* intermetallic MgPd$_2$In$_3$ [P$\bar{4}$m2]: DFT-r2SCAN computed bandgap energy 0.00 eV
* magnesium titanium oxide Mg$_2$Ti$_3$O$_8$ [P6$_3$mc], (10$\bar{1}$2) surface: DFT-r2SCAN surface formation energy 1.21 J/m2
* Y4Al2O [I4/mmm]: Boltzmann equation in r2SCAN ratio of coherence conductivity κ$_c$ to total lattice thermal conductivity κ$_L$ at 300 K (BTE with the r2SCAN functional) 4.73 %, average relative linewidth ⟨Γ/ω⟩ at 300 K from the r2SCAN phonon Boltzmann equation 7.94 %
* yttrium indium sulfide YInS$_3$ [Cmc2$_1$]: HSE06+D3 V/N 24.8 A^3/atom
* orthorhombic Sr2Ge [Pnma]: TASK excess of the minimum direct energy gap over E$_g$ (DFT, TASK functional) 0.00 eV
* strontium ruthenium oxide Sr$_3$Ru$_2$O$_7$ [I4/mmm]: r2SCAN, from the optical spectrum Drude plasma frequency 2.80 eV
* CaF2-type CoSi$_2$, (110) surface, spin-paired calculation: DFT-r2SCAN work function φ 5.00 eV [experiment: CoSi2 (Fm-3m): work function = 4.62 eV (polycrystal)]
* BaP2 [P21/c], (10-1) surface: r2SCAN+rVV10 surface formation energy 0.74 J/m2
* yttrium nickel antimonide YNiSb [F$\bar{4}$3m]: r2SCAN with the gap of HSE06, with independent particles k (film, λ = 193 nm) 2.55, film refractive index at 193 nm 1.68, film thickness required to reach an optical density of 3 at 193 nm 42 nm
* copper tantalum oxide CuTaO$_3$ [C2/m]: Boltzmann equation in the hybrid HSE06 ratio of coherences' conductivity κ$_C$ to total lattice thermal conductivity at 300 K (Boltzmann equation, HSE06) 6.93 %, max-to-min anisotropy ratio of the phonon thermal conductivity at 300 K from HSE06 BTE calculations 2.74, lowest directional lattice thermal conductivity at 300 K from the Boltzmann transport equation with HSE06 2.54 W/m-K, average fractional linewidth Γ/ω at T = 300 K from the HSE06 phonon BTE 2.32 %, average lattice thermal conductivity at 300 K (HSE06) 4.4 W/m-K
* scandium titanium selenide ScTi$_4$Se$_8$ [C2]: a learned potential, quasi-harmonic to first order, on a structure that the potential relaxed and DFT didn't α$_c$ (300 K, MLIP) 12.1 ppm/°C
* 16H polytype of CdI$_2$ [P6$_3$mc]: r2SCAN+rVV10, without spin-orbit coupling, over all directions electron band mass 0.57 mₑ
* Mn4Co5Ga [R-3m]: DFT-r2SCAN (remark: the magnetic order is undecided) maximum magnetic moment on an individual atom 3.16 μB, saturation magnetic polarisation J$_s$ 0.00 T, absolute DOS spin polarization at E$_F$ 0.00 %, ferromagnetic stabilization energy relative to the lowest competing magnetic order -2 meV per magnetic atom
* intermetallic Cu$_4$Au$_3$Al [P4/mmm]: DFT-r2SCAN net magnetic moment μ 0.00 μ_B/atom
* SrSn3Se4 [Pm]: HSE06, with r2SCAN's spin-orbit correction computed band gap energy E$_g$ of the photodiode material 0.83 eV
* Rb$_2$Sb$_3$Te$_6$ [C2/m]: derived from Eliashberg theory (on r2SCAN's linear response, with PBEsol's spin-orbit correction) J$_d$ (clean limit) 0.00 MA/cm²
* Ruddlesden–Popper Nd$_2$Ti$_2$O$_5$S$_2$: r2SCAN+rVV10 shear modulus 65 GPa, Young's modulus of elasticity 169 GPa
* bismuth nickel manganese oxide Bi$_2$NiMnO$_6$ [P2$_1$/c]: r2SCAN+rVV10 maximum magnetic moment on an individual atom 2.61 μB, saturation magnetic polarisation J$_s$ 0.51 T, ferromagnetic stabilization energy relative to the lowest competing magnetic order 4 meV per magnetic atom [experiment: Bi2NiMnO6 (monoclinic double perovskite, C2): saturation moment per atom = 0.41 μB (ceramic, 5 K, magnetic hysteresis loop)]
* double perovskite Ba$_2$MnMoO$_6$ [Fm$\bar{3}$m]: r2SCAN+U computed minimum vertical gap between the valence and conduction bands 1.53 eV
* titanium germanide Ti$_3$Ge$_2$ [P4/mbm]: DFT-r2SCAN V/N 16.0 A^3/atom
* intermetallic HoPdGa$_2$ [Cmcm]: DFT-r2SCAN density ρ 9.43 g cm⁻³, decomposition energy ΔE$_d$ (compound minus competing phases) -31 meV per atom, density of states at the Fermi energy 0.37 per eV per atom
* Ba$_4$OF$_6$ [P4$_2$/nmc], temperature: 300: Boltzmann equation in the hybrid HSE06 mean phonon thermal conductivity at 300 K from Boltzmann transport with the HSE06 hybrid functional 3.08 W/m-K, lowest directional lattice thermal conductivity at 300 K from the Boltzmann transport equation with HSE06 2.75 W/m-K, max-to-min anisotropy ratio of the phonon thermal conductivity at 300 K from HSE06 BTE calculations 1.18, average fractional linewidth Γ/ω at T = 300 K from the HSE06 phonon BTE 4.14 %, ratio of coherences' conductivity κ$_C$ to total lattice thermal conductivity at 300 K (Boltzmann equation, HSE06) 10.64 %
* Ge$_5$Se$_6$ [C2/m]: DFT-r2SCAN V/N 22.8 A^3/atom
* wurtz-stannite AgCd$_2$GaS$_4$: HSE06 with spin-orbit coupling where it matters, at 300 K HSE06 hole DOS mass 1.37 mₑ